Simulation summary

Within DFT-PBEsol, Ag at the Cu(001)/TiN(001) coincidence interface (one solute atom per 0.83 nm², matched at 13:9 surface cells, rotated by 33.7°, TiN strained by 1.5% and 1.5%) (remark: the same calculation in r2SCAN missed its lab check; an idealized interface, with no sites tried inside the TiN) is found to have an effect of solute on work of separation, per solute atom, Rice-Wang (positive = cohesion-enhancing, negative = embrittling), Cu-side fracture surface carrying the solute of -0.28 eV.
Within HSE06 ΔSCF on r2SCAN+rVV10 geometries, a C atom (in CF2; bonded to 2 F, and to 2 Si of the surface) of reacted CF2 (inserted into a surface Si-Si bond) on Si(100)-(2×1) with two Cl atoms per dimer, one at each end (coverage 0.85 per nm²) (remark: not checked against measurements; other products may be lower) is found to have a C 1s core-level shift with respect to C bound to 2 F atoms in gaseous CF2 of -5.48 eV.
An As dopant on a Ga site in monoclinic gallia (octahedral Ga site, neutral, 1e20 defects/cm³) was studied in PBEsol (partly with r2SCAN force constants) + T-matrix and Boltzmann transport (remark: the same calculation in r2SCAN missed its lab check), where its mean phonon-defect scattering rate τ⁻¹ at 1.5 THz from the force-constant perturbation VK alone equals 1.0 ns⁻¹, its mean phonon-defect scattering rate τ⁻¹ at 2 THz from the force-constant perturbation VK alone equals 4.6 ns⁻¹, its mean phonon-defect scattering rate τ⁻¹ at 3 THz from the force-constant perturbation VK alone equals 36 ns⁻¹, its mean phonon-defect scattering rate τ⁻¹ at 4 THz from the force-constant perturbation VK alone equals 48 ns⁻¹ and its mean phonon-defect scattering rate τ⁻¹ at 6 THz from the force-constant perturbation VK alone equals 39 ns⁻¹.
Within DFT-PBEsol, LN (LiNbO3) (space group R3c) (LiNbO3-type structure, in shear on (0001) along [2-1-10], other stresses relaxed) is found to have a true shear stress at a shear strain of 1.4% of 0.82 GPa, a true shear stress at a shear strain of 3.5% of 2.08 GPa, a true shear stress at a shear strain of 7% of 4.22 GPa, a true shear stress at a shear strain of 10.5% of 6.03 GPa, a true shear stress at a shear strain of 12.2% of 6.64 GPa and a true shear stress at a shear strain of 14% of 6.94 GPa.
the gas-phase reaction Ru2O2F8 → 2 RuOF4 was studied in optB88-vdW//PBE0-D3(BJ) (remark: not checked against measurements), where its ΔH_diss(298 K) equals 16.0 kJ/mol.
Within transition-state theory on HSE06-D3(BJ)//r2SCAN+rVV10, MoO2Cl2 adsorbed on a full inhibitor layer of (diethylamino)trimethylsilane (bound by SiMe3(NEt2) + H* → SiC3H9* + C4H11N; 2.7 per nm²), less one molecule per cell, on amorphous Al2O3 with 7.2 OH per nm² (1.11 nm² cell) (remark: not checked against measurements; one patch of a glass that a learned potential made; the slab has a lower form; with estimated vibrations) is found to have an Arrhenius E_des for intact molecular desorption at 400 °C of 1.25 eV, a log10 of the rate constant for non-dissociative desorption in s⁻¹ at 250 °C of 5.7, a log10 of the rate constant for non-dissociative desorption in s⁻¹ at 400 °C of 8.4 and a log10 of the rate constant for non-dissociative desorption in s⁻¹ at 550 °C of 10.1.
cyclo[CH(SiI3)CHCHCHCH](ads) → cyclo[CH(SiI2)CHCHCHCH](ads) + I(ads) over Si-terminated NiSi2 (111) was studied in harmonic transition-state theory on optB88-vdW//rev-vdW-DF2 (remark: the same calculation in rev-vdW-DF2 missed its lab check on barriers), where its log10 of the forward rate coefficient in s⁻¹ at 200 °C equals 6.1, its log10 of the forward rate coefficient in s⁻¹ at 300 °C equals 7.3, its log10 of the forward rate coefficient in s⁻¹ at 400 °C equals 8.2, its log₁₀(k_−1/s⁻¹), reverse step, per site with θ = 1 for each reacting adsorbate, T = 300 °C equals -1.4 and its reactive sticking coefficient at 300 °C (log10) equals 0.0.
A Zn atom (bonded to 4 O; 3.73 Å from the defect) at an O vacancy (charge +2; the missing O was bonded to 1 In, 2 Ga and 1 Zn; nearest metals Ga at 1.9 Å, Ga at 2.0 Å, Zn at 2.1 Å, In at 2.5 Å and Zn at 3.7 Å) in a-InGaZnO4 at a low density of 5.24 g/cm³ was studied in HSE06 on r2SCAN geometries (remark: such values missed their lab check; a learned potential made the glass; includes a lasting rearrangement of the glass), where its electric quadrupole interaction constant C_Q(⁶⁷Zn) equals 24.4 MHz.